Simulation summary

Within r2SCAN ΔSCF on r2SCAN+rVV10 geometries, a surface Cu atom (bonded to 9 Cu, and to Cl of the adsorbate; level with the adsorbate-free surface's top heavy atom; one of 8 alike) beside reacted CCl4 (split into CCl2 (on Cu) and 2 × Cl (on Cu)) on bare Cu(111) (coverage 1.14 per nm²) (remark: its lab check passed, but had no case like this; other products may be lower) is found to have a core-level Cu 2p3/2 binding energy (from the Fermi level, calibrated to one measured line) of 932.62 eV, a core-level Cu 2p3/2 binding-energy shift (relative to the substrate's own line) of -0.19 eV, an initial-state part of the Cu 2p3/2 shift (relative to the substrate's own line) of -0.33 eV and a final-state (screening) part of the Cu 2p3/2 shift (relative to the substrate's own line) of 0.14 eV.